Within PBEsol on HSE06 geometries, a complex of substitutional B on the C site and substitutional F on the C site (B_C–F_C) in 4H-SiC (kk configuration on the C sublattice in 4H, +1 charge state, total spin 1/2, near-C1 symmetry) (remark: this charge is never the stable one) is found to have a summed spin population Σρ(B) of 0.02 electrons, a summed spin population Σρ(C) of 0.23 electrons, a summed spin population Σρ(F) of 0.11 electrons and a summed spin population Σρ(Si) of 0.65 electrons.
Within PBEsol on HSE06 geometries, a complex of substitutional B on the Si site and substitutional C on the N site (B_Si–C_N) in β-Si₃N₄ (q = -1, S = 1/2, 3-fold coordinated N site with a mean Si–N distance of 1.73 Å, approximate Cs symmetry) is found to have a summed spin population Σρ(B) of 0.00 electrons, a summed spin population Σρ(C) of 0.68 electrons, a summed spin population Σρ(N) of 0.25 electrons and a summed spin population Σρ(Si) of 0.07 electrons.
Within PBEsol on HSE06 geometries, a complex of a B substitutional and a N substitutional (B_Si–N_Si) in diamond cubic Si (q = -1, S = 1/2, approximately C_3v symmetry) (remark: sensitive to the k-mesh) is found to have a summed spin population Σρ(B) of 0.24 electrons, a summed spin population Σρ(N) of 0.03 electrons and a summed spin population Σρ(Si) of 0.73 electrons.
The B self-interstitial (Bᵢ) in BN in F-43m (net charge 0, spin state S = 1/2, defect symmetry ~C2v) was studied in r²SCAN on HSE06 geometries, where its summed spin population Σρ(B) equals 0.41 electrons and its summed spin population Σρ(N) equals 0.59 electrons.
A complex of substitutional B on the Ga site and the Ga vacancy (B_Ga–V_Ga) in wurtzite GaN (0 charge state, S = 3/2, symmetry close to C1) was studied in DD-PBE0 on HSE06 geometries, where its summed spin population Σρ(B) equals -0.01 electrons, its summed spin population Σρ(Ga) equals -0.02 electrons and its summed spin population Σρ(N) equals 3.03 electrons.
Substitutional B on the Si site (B_Si) in HfSiO₄ in I4₁/amd (q = 0, S = 1/2, approximate Cs symmetry) was studied in HSE06 hybrid DFT, where its summed spin population Σρ(B) equals -0.01 electrons, its summed spin population Σρ(Hf) equals -0.02 electrons, its summed spin population Σρ(O) equals 1.03 electrons and its summed spin population Σρ(Si) equals 0.00 electrons.
Within DD-PBE0 on HSE06 geometries, a complex of substitutional B on the Si site and substitutional Mg on the Si site (B_Si–Mg_Si) in low quartz (SiO₂) (-2 charge state, S = 1/2, symmetry close to C1) is found to have a summed spin population Σρ(B) of -0.01 electrons, a summed spin population Σρ(Mg) of 0.00 electrons, a summed spin population Σρ(O) of 1.01 electrons and a summed spin population Σρ(Si) of 0.00 electrons.